- HF2⁻-induced Ga–O cleavage of the anionic gallium silicate cluster model [Ga(OH)3-OSi(OH)3]⁻ in water, 3 additional explicit water molecules, 1 M etchant, pathway in which the metal first binds the incoming group: PBE0-D3(BJ)/SMD//B3LYP-D4 (remark: this method missed its lab check; continuum solvation is poor at so high a charge; includes the metal's uptake of water; the metal may hold too few waters; forms with a further bridge, which can be much lower, were left out) ΔGRC relative to isolated reactants (T = 25 °C) -3.7 kJ/mol, ΔG_TS1 referenced to the separate reactants (Ga–F bond making and H transfer, T = 25 °C) 18.2 kJ/mol, ΔG(INT1) at 25 °C relative to separated reactants (scissile bond intact, incoming non-water ligand coordinated to the metal) -8.1 kJ/mol, ΔG‡(TS2) with respect to the separated reactants for Ga–F bond formation at 25 °C 7.5 kJ/mol, ΔG(separated reactants → Int2) at 25 °C, with the bond still intact and a new ligand other than water on the metal -0.3 kJ/mol, Gibbs free energy of TS3 (Ga-O bond cleavage) relative to the separated reactants at 25 °C 35.1 kJ/mol
- aqueous cleavage of the Si-O bond of Si(OH)2(O⁻)-OSiH3 (a cluster model of SiO2 in an alkali) by F⁻, 3 extra explicit H2O, [etchant] = 1 M, associative pathway: PBE0-D3(BJ)/SMD//B3LYP-D4 (remark: this method missed its lab check; continuum solvation is poor at so high a charge) ΔGRC relative to isolated reactants (T = 25 °C) 10.4 kJ/mol, Gibbs energy of activation Δ‡G for TS1 measured from the isolated reactants (formation of the Si-F bond, 25 °C) 60.3 kJ/mol, Gibbs free energy change for forming the intermediate adduct from the separated reactants at 25 °C 51.2 kJ/mol, Gibbs energy at 25 °C of the second transition state, where the silicon–oxygen bond breaks, referenced to infinitely separated reactants 57.8 kJ/mol, free energy of the product complex with respect to the isolated reactants at 25 °C 18.8 kJ/mol
- aqueous oxidation of the Si-Si bond of SiF2-Si on an edge of a ten-atom cage cut from silicon and capped with H, as on a (100) face (a cluster model of silicon) by peracetic acid, 3 more waters included explicitly, 1 mol dm⁻³ etchant, oxidation proceeds stepwise: ωB97M-V/SMD//B3LYP-D4 (remark: this method missed its lab check) ΔGRC relative to isolated reactants (T = 25 °C) 19.6 kJ/mol, ΔG_TS1 referenced to the separate reactants (Si–O bond making and H transfer, T = 25 °C) 32.5 kJ/mol, Gibbs free energy change for forming the intermediate adduct from the separated reactants at 25 °C 27.3 kJ/mol, Gibbs energy at 25 °C of the second activated complex (formation of Si–O, scission of Si–Si and O–O, transfer of hydrogen) taking the separated reactants as zero 50.5 kJ/mol, free energy of the product complex with respect to the isolated reactants at 25 °C -504.2 kJ/mol
- the aqueous cleavage of the Si-N bond of SiH-NH at a corner of the cage Si4(NH)6, whose other corners bear H (a cluster model of silicon nitride) by HF, 3 further explicit waters, etchant at 1 mol/L, associative path: PBE0-D3(BJ)/SMD//B3LYP-D4 (remark: this method missed its lab check) ΔGRC relative to isolated reactants (T = 25 °C) 5.4 kJ/mol, Gibbs energy of activation Δ‡G for TS1 measured from the isolated reactants (formation of the Si-F bond, 25 °C) 21.7 kJ/mol, Gibbs free energy change for forming the intermediate adduct from the separated reactants at 25 °C -51.0 kJ/mol, free energy of the product complex with respect to the isolated reactants at 25 °C -112.9 kJ/mol
- HF-induced Si–O bond scission in Si(CH3)2(OH)–OH (low-k OSG cluster model) in water, 3 extra explicit H2O, [etchant] = 1 M, associative pathway: PBE0-D3(BJ)/SMD//B3LYP-D4 (remark: this method missed its lab check) ΔGRC relative to isolated reactants (T = 25 °C) 15.5 kJ/mol, Gibbs free energy of the first transition state (Si-F bond formation and 3 H transfers) relative to the separated reactants at 25 °C 86.7 kJ/mol, Gibbs free energy change for forming the intermediate adduct from the separated reactants at 25 °C 85.6 kJ/mol, free energy of the product complex with respect to the isolated reactants at 25 °C -5.4 kJ/mol
- HF-induced Si–O bond scission in Si(CH3)2(OH)–OSi(OH)3 (low-k OSG cluster model) in water, 3 extra explicit H2O, [etchant] = 1 M, associative pathway: ωB97M-V/SMD//B3LYP-D4 (remark: this method missed its lab check) ΔGRC relative to isolated reactants (T = 25 °C) 13.7 kJ/mol, Gibbs energy of activation Δ‡G for TS1 measured from the isolated reactants (formation of the Si-F bond, 25 °C) 84.6 kJ/mol, Gibbs free energy change for forming the intermediate adduct from the separated reactants at 25 °C 69.5 kJ/mol, free energy of the second transition state (Si–O bond breaking and hydrogen transfer) with respect to the isolated reactants at 25 °C 76.4 kJ/mol, free energy of the product complex with respect to the isolated reactants at 25 °C 7.4 kJ/mol
- aqueous cleavage of the Si-N bond of Si(SiH3)(NH2)2-NHSiH3 (a cluster model of silicon-rich nitride) by acid hydrolysis with H3O⁺, 3 extra explicit H2O, [etchant] = 1 M, associative pathway: PBE0-D3(BJ)/SMD//B3LYP-D4 (remark: this method missed its lab check) ΔGRC relative to isolated reactants (T = 25 °C) -20.4 kJ/mol, Gibbs energy of activation Δ‡G for TS1 measured from the isolated reactants (formation of the Si-O bond, 25 °C) 2.1 kJ/mol, ΔG of the first intermediate (adduct) vs. separated reactants at 25 °C -17.1 kJ/mol, Gibbs free energy change from the separated reactants to the second intermediate, an adduct, at 25 °C -1.8 kJ/mol, G(INT3, adduct) − G(separated reactants) at 25 °C -43.5 kJ/mol, free energy of the product complex with respect to the isolated reactants at 25 °C -92.5 kJ/mol
- Si–Si bond oxidation in SiH2(OH)-SiH2OH (Si cluster model) by aqueous HO2⁻, 3 more waters included explicitly, 1 mol dm⁻³ etchant, oxidation proceeds stepwise: DLPNO-CCSD(T)/CBS//B3LYP-D4 plus ωB97M-V/SMD solvation (remark: this method missed its lab check) ΔGRC relative to isolated reactants (T = 25 °C) -16.1 kJ/mol, Gibbs energy of activation Δ‡G for TS1 measured from the isolated reactants (formation of the Si-O bond, 25 °C) 9.2 kJ/mol, Gibbs free energy change for forming the intermediate adduct from the separated reactants at 25 °C -7.0 kJ/mol, Gibbs energy at 25 °C of the second activated complex (formation of Si–O, scission of Si–Si and O–O, transfer of hydrogen) taking the separated reactants as zero 11.3 kJ/mol, free energy of the product complex with respect to the isolated reactants at 25 °C -599.7 kJ/mol
- HF-induced splitting of Si(NH2)3-N(CH3)2 (SiCN model cluster) at its Si–N bond with H3O⁺ as co-reactant under aqueous conditions, 1 M pre-complexed etchant, +3 explicit H2O, associative route: ωB97M-V/SMD//B3LYP-D4 (remark: this method missed its lab check) ΔGRC relative to isolated reactants (T = 25 °C) -58.4 kJ/mol, Gibbs energy of activation Δ‡G for TS1 measured from the isolated reactants (formation of the Si-F bond, 25 °C) -51.8 kJ/mol, Gibbs free energy change for forming the intermediate adduct from the separated reactants at 25 °C -137.4 kJ/mol, Gibbs energy at 25 °C of the second transition state, where the silicon–nitrogen bond breaks, referenced to infinitely separated reactants -92.1 kJ/mol, free energy of the product complex with respect to the isolated reactants at 25 °C -219.3 kJ/mol
- hydrolysis of the Si–Ge bond in the SiGe cluster model SiH(SiH3)2-GeH3 by H2O in aqueous solution, microsolvated by 3 additional waters, in pure water, direct adduct-free channel: ωB97M-V/C-PCM//B3LYP-D4 (remark: this method missed its lab check) ΔGRC relative to isolated reactants (T = 25 °C) 33.7 kJ/mol, Gibbs free energy of the first transition state (Si-O bond formation and Si-Ge bond cleavage) relative to the separated reactants at 25 °C 138.2 kJ/mol, Gibbs energy of the first intermediate relative to the separated reactants (with the bond broken and a new group on the center, 25 °C) 142.4 kJ/mol, ΔG(separated reactants → Int2) at 25 °C, with the bond cleaved and a new substituent on the central atom 124.2 kJ/mol, Gibbs free energy change at 25 °C from the separated reactants to the third transition state (2 H transfers) 123.8 kJ/mol, free energy of the product complex with respect to the isolated reactants at 25 °C -13.5 kJ/mol
- water attack on Ge(GeH3)2(SiH3)–H (molecular model of SiGe) with Ge–H bond scission in the aqueous phase, microsolvated by 3 additional waters, in pure water, direct adduct-free channel: r2SCAN-D4/SMD//B3LYP-D4 (remark: this method missed its lab check) ΔGRC relative to isolated reactants (T = 25 °C) 21.6 kJ/mol, Gibbs free energy of activation for Ge–O bond formation, Ge–H bond cleavage and 4 H transfers at 25 °C relative to the separated reactants 176.1 kJ/mol, free energy of the product complex with respect to the isolated reactants at 25 °C 22.0 kJ/mol
- Hf–N bond-breaking step in wet etching of surface-oxidized hafnium nitride by aqueous H2O2 (Hf(OH)3-NHHf(OH)3 cluster, no O–O scission), 3 additional explicit water molecules, 1 M etchant, pathway in which the metal first binds the incoming group: r2SCAN-D4/SMD//B3LYP-D4 (remark: this method missed its lab check; includes the metal's uptake of water; the metal may hold too few waters; forms with a further bridge, which can be much lower, were left out) ΔGRC relative to isolated reactants (T = 25 °C) -159.5 kJ/mol, ΔG_TS1 referenced to the separate reactants (Hf–O bond making and H transfer, T = 25 °C) -98.6 kJ/mol, ΔG(INT1) at 25 °C relative to separated reactants (scissile bond intact, incoming non-water ligand coordinated to the metal) -174.8 kJ/mol, ΔG(separated reactants → Int2) at 25 °C, with the bond still intact and a new ligand other than water on the metal -171.5 kJ/mol, free energy of the product complex with respect to the isolated reactants at 25 °C -243.1 kJ/mol
- the aqueous cleavage of the Si-H bond of Si(OSiH3)3-H (a cluster model of silicon's native oxide) by water (helped by ethylenediamine), 3 further explicit waters, etchant at 1 mol/L, associative path: ωB97M-V/SMD//B3LYP-D4 (remark: this method missed its lab check) ΔGRC relative to isolated reactants (T = 25 °C) 29.1 kJ/mol, ΔG_TS1 referenced to the separate reactants (Si–O bond making and H transfer, T = 25 °C) 54.3 kJ/mol, Gibbs free energy change for forming the intermediate adduct from the separated reactants at 25 °C 28.4 kJ/mol, ΔG‡ of TS2 measured from the separated reactants at 25 °C (Si–H scission and 2 H transfers) 68.0 kJ/mol, free energy of the product complex with respect to the isolated reactants at 25 °C -76.0 kJ/mol
- water attack on GeH(SiH3)F–H (molecular model of SiGe) with Ge–H bond scission in the aqueous phase, +3 explicit H2O, pure H2O, associative: LC-ωPBE-D3(BJ)/SMD//B3LYP-D4 (remark: this method missed its lab check) ΔGRC relative to isolated reactants (T = 25 °C) 19.0 kJ/mol, Gibbs free energy change for forming the intermediate adduct from the separated reactants at 25 °C 18.8 kJ/mol, ΔG‡ of TS2 measured from the separated reactants at 25 °C (Ge–H scission and 4 H transfers) 136.9 kJ/mol, free energy of the product complex with respect to the isolated reactants at 25 °C 5.6 kJ/mol
- Ge–Sn oxidation by H2O2(aq) in GeSn modeled as the GeH3-SnH3 cluster, 3 additional explicit water molecules, 1 M etchant, single-step oxidation: ωB97M-V/SMD//B3LYP-D4 (remark: this method missed its lab check) ΔGRC relative to isolated reactants (T = 25 °C) 27.8 kJ/mol, free-energy barrier from the separated reactants for formation of the Ge–O and Sn–O bonds with cleavage of the Ge–Sn and O–O bonds at 25 °C 157.9 kJ/mol, free energy of the product complex with respect to the isolated reactants at 25 °C -314.3 kJ/mol
- aqueous cleavage of the Si-N bond of Si(OPO(OH)2)(OH)2-NHSiH3 (a cluster model of nitride in phosphoric acid) by OH⁻, 3 extra explicit H2O, [etchant] = 1 M, associative pathway: PBE0-D3(BJ)/SMD//B3LYP-D4 (remark: this method missed its lab check) ΔGRC relative to isolated reactants (T = 25 °C) -95.6 kJ/mol, ΔG_TS1 referenced to the separate reactants (Si–O bond making and H transfer, T = 25 °C) -33.2 kJ/mol, Gibbs free energy change for forming the intermediate adduct from the separated reactants at 25 °C -89.5 kJ/mol, Gibbs energy at 25 °C of the second transition state, where the silicon–nitrogen bond breaks, referenced to infinitely separated reactants -72.6 kJ/mol, free energy of the product complex with respect to the isolated reactants at 25 °C -119.1 kJ/mol